Simulation summary

[one-shot HSE06 on r2SCAN+rVV10 orbitals and geometries] isolated slab of 6 cation layers cut parallel to the (100) plane of β-Ga2O3 (space group C2/m), indexing cell 12.2 × 3.0 × 5.8 Å, 2×1 surface supercell, bare faces, 1 In-for-Ga substitution per 35 Å² cell, centrally placed dopants (remark: not checked against measurements): solution energy (taking up bixbyite In2O3 and giving off β-Ga2O3) = 0.287 eV per In